Calculated properties

tetragonal SrCoAl6 in #123 was studied in r²SCAN, where its ħω_p equals 4.85 eV, its RMS Fermi velocity equals 6.59 ×10⁵ m/s, its ρ_0 × λ equals 14.3 ×10⁻¹⁶ Ω m², its lowest plasma frequency ω_p equals 3.82 eV, its highest plasma frequency ω_p in any direction equals 5.29 eV and its figure of merit ρλ along the optimal transport axis equals 12.1 ×10⁻¹⁶ Ω m².